DFT results

Task: estimate the r2SCAN+U result for MgMn3O7 [R-3].
Answer: effective mass of electrons 1.80 mₑ

Q: What does DFT (r2SCAN) give for pyrite-type ZnF2?
A: The effective mass of electrons is 0.43 mₑ.

Task: estimate the DFT (r2SCAN) result for sanguite (KCuCl3) [P21/c].
Answer: effective mass of electrons 17.00 mₑ

Q: What does DFT (r2SCAN) give for Ag2Sc2NpS6 [C2/m, no. 12]?
A: The effective mass of electrons is 5.40 mₑ.